tetragonal SrMgZnGa2 (I-4m2, #119) by HSE12s → theoretical band-gap energy 0.00 eV
BaMgGa3, film with its surfaces parallel to the (100) planes, ≈14 Å thick, Ga → In substitution at the outermost Ga sites by HISS → theoretical band-gap energy 0.00 eV
monoclinic Sb2AsS2 (C2/m, #12), atomically thin sheet, 1-layer slab by HISS+SOC → theoretical band-gap energy 1.71 eV
Cu (R-3m), (10-11) surface, 10.8 Å film by HSE06 → theoretical band-gap energy 0.00 eV [experimental value: bulk Cu (Fm-3m): band gap = 0 eV (a metal, no gap)]
hexagonal Li2Ba2SbBi(11-20) slab (P-6m2, #187), film thickness 9.8 Å by HSE06 → theoretical band-gap energy 1.12 eV
Hf2Pt3Pd (P4mm), (110) surface, 9.7 Å film by HSE06 → theoretical band-gap energy 0.00 eV
Pd2Au3In2, (100) film, about 9 Å thick (on the ordered crystal's own axes), with Ag for the outermost Pd by r²SCAN → theoretical band-gap energy 0.00 eV
RuPd2Ni3GeSi2 (Amm2) by HSE06 → theoretical band-gap energy 0.00 eV
trigonal La2Pt3NiIn2(11-20) slab (P3m1, #156), film thickness 4.6 Å by r2SCAN+rVV10 → theoretical band-gap energy 0.00 eV
orthorhombic Ta6RhPt5 (Immm, #71) by optB86b-vdW → theoretical band-gap energy 0.00 eV
MnIrCoAl (F-43m), (110) surface, 6.2 Å film by r²SCAN → theoretical band-gap energy 0.00 eV
Mg8La, film with its surfaces parallel to the (110) planes, film thickness ~14 Å, {100}-oriented with respect to the parent cubic axes, Ca in place of the outermost Mg by HSE06 → theoretical band-gap energy 0.00 eV
monoclinic RuO2(100) slab (C2/m, #12), film thickness 13.8 Å by vdW-DF-cx → theoretical band-gap energy 0.00 eV [experimental value: bulk RuO2 (phase not stated): band gap = 0 eV (metallic, no gap)]
monoclinic Ir2As2TeSe (P21, #4) by HSE06 → theoretical band-gap energy 1.72 eV
half-Heusler HfRhAs (F-43m) by HSE06 → theoretical band-gap energy 1.01 eV
orthorhombic V5Ge (Cmmm, #65) by BLYP → theoretical band-gap energy 0.00 eV
tetragonal Pb5S4Se (I4/m, #87) by HSE12 → theoretical band-gap energy 1.02 eV
ScIrGa2 (Cmcm) by HSE06 → theoretical band-gap energy 0.00 eV
tetragonal NbV2Mo(110) slab (P4/mmm, #123), film thickness 6.5 Å by r2SCAN+SOC → theoretical band-gap energy 0.00 eV
orthorhombic Pd3Bi (Pmma, #51) by r²SCAN → theoretical band-gap energy 0.00 eV
Cs2HfBr2Cl3I (Fmm2) by HSE06 → theoretical band-gap energy 3.92 eV
trigonal TlAlMo2O8(10-10) slab (P-3m1, #164), film thickness 4.8 Å by r²SCAN → theoretical band-gap energy 0.00 eV
tetragonal VSn(001) slab (I4/mmm, #139), film thickness 7.4 Å by PBEsol+DMFT → theoretical band-gap energy 0.00 eV
Mg4Pd5Au (P4/mmm) by r²SCAN → theoretical band-gap energy 0.00 eV